Computed values

Task: estimate the DFT-HSE06 result for η-AuSn4(010) surface (Ccce) (17.6 Å thick layer).
Answer: work function Φ 4.1 eV

Task: estimate the DFT-HSE06 result for tin on the lead site (Sn(Pb)) (8-fold site) in orthorhombic lead zirconate (1 of 8 replaced).
Answer: substitutional energy 0.2 eV

Q: What does r2SCAN+SOC give for Hg substituting for Al (2-fold site) in FeAl5 (I4/mcm) (1 in 40)?
A: The density of states within about 0.4 eV of the Fermi energy is 0.558 states/eV per atom.

Q: What does DFT-HSE06 give for Sb substituting for Mn in MnO2 (Fd-3m) (1 in 8) (remark: not the ground state)?
A: The calculated max. energy gap near EF is 2.670 eV, the calculated energy gap between occupied and unoccupied states is 0.000 eV, the total spin magnetic moment of the cell is 20 μ_B and the largest on-site spin moment is 2.932 μ_B.
In the lab, undoped MnO2 (pyrolusite, P42/mnm) shows a band gap of 0.25 eV.

Q: What does r2SCAN+D4 give for a sheet of CaPS3 (R-3) (1-layer-thick film)?
A: The electron effective mass is 0.63 m_e.

Task: estimate the rVV10 result for a neutral vacancy on the vanadium sublattice (v(V)) in PVS4 (P-1) (36-atom simulation cell).
Answer: average outward relaxation of the first-neighbor shell around the defect 0.082 Å and displacement d_max of the most displaced host atom 0.469 Å

Q: What does DFT-HSE06 give for Cu4C4N4TeSeS2 (Cm)?
A: The ΔHf is 0.2 eV/atom.

Q: What does DFT (LDA) give for a neutral Cl interstitial in Na2H4AlO4Cl (P4/nmm) (48-atom cell)?
A: The total spin magnetic moment of the cell is 1 μ_B and the largest on-site spin moment is 0.430 μ_B.